Simulation summary

compound & space group & method & electron effective mass m* [m₀] \\
\hline
SnAg$_{2}$MgS$_{4}$ & P-42m, #111 & r2SCAN & 0.20 \\
Zn$_{3}$CdMgTe$_{5}$ & Imm2, #44 & r2SCAN & 0.13 \\